r²SCAN+rVV10 predicts that MeSH adsorbed on bare cubic TaN(100), distorted (coverage 0.65 × 10¹⁴ cm⁻², molecular state) (remark: this method missed its lab check; the thin slab distorts; the surface is metastable, as it has a lower form) has an adsorption energy E$_{ads}$ (negative = exothermic) of -1.11 eV. rev-vdW-DF2 gives CO2 adsorbed on Ru(0001) (remark: this method missed its lab check) an E$_{ads}$ (negative if bound) of -0.50 eV and a formation energy w.r.t. H$_2$O(g) + CH$_4$(g) + H$_2$(g) of 1.48 eV. RPA+rSE@PBEsol//r²SCAN+rVV10 predicts that H2S adsorbed on α-quartz SiO2(0001) with 9.7 F per nm² (coverage 0.70 per nm², intact) (remark: not checked against measurements) has an adsorption energy E$_{ads}$ (negative = exothermic) of -0.19 eV. RPA@PBEsol//r²SCAN+rVV10 predicts that EtOH adsorbed on Si(100)-(2×1), with one Cl on each dimer atom (coverage 0.85 per nm², intact) (remark: not checked against measurements) has an adsorption energy E$_{ads}$ (negative = exothermic) of -0.17 eV. r²SCAN+rVV10 predicts that SiCl4 adsorbed on bare WC(0001), ending in W (coverage 1.14 per nm², intact) (remark: this method missed its lab check; at best metastable, as a reacted form is lower in r2SCAN+rVV10) has an adsorption energy E$_{ads}$ (negative = exothermic) of -0.82 eV. r²SCAN+rVV10//rev-vdW-DF2 gives MoOI$_2$ on Mo(321) (remark: the same calculation in rev-vdW-DF2 missed its lab check; a bond is so stretched that an adsorbate may be little more than its pieces; some starts fell apart, so it may be short-lived) an E$_{ads}$ (negative if bound) of -7.83 eV and a ΔE$_{form}$ (ref. Mo(s), HI(g), H$_2$O(g), H$_2$(g)) of -7.03 eV. RPBE-D3//r²SCAN+rVV10 predicts that TiBr$_4$ on clean monoclinic ZrO$_2$($\bar{1}$11) (coverage 0.75 × 10¹⁴ cm⁻², molecular state) (remark: not checked against measurements) has an adsorption energy E$_{ads}$ (negative = exothermic) of -2.43 eV. HSE06-D3//r²SCAN+rVV10 predicts that HF adsorbed on 4H-SiC(0001) with monolayer OH termination of the top Si atoms (coverage 1.02 × 10¹⁴ cm⁻², molecular state) (remark: not checked against measurements; an idealized termination) has an adsorption energy E$_{ads}$ (negative = exothermic) of -0.47 eV.